DFT results

Task: estimate the transition-state theory on r²SCAN+rVV10 result for methoxo(methyl)bis(methylcyclopentadienyl)hafnium adsorbed on a full inhibitor layer of trimethoxy(propyl)silane (bound by Si(nPr)(OMe)3 + H* → SiC5H13O2* + CH4O; 2.8 per nm²) on amorphous SiO2 with 4.1 OH per nm² (1.45 nm² cell) (remark: not checked against measurements; one patch of a glass that a learned potential made; the slab has a lower form; with estimated vibrations).
Answer: log10 of the molecular desorption rate constant in s⁻¹ at 150 °C 11.8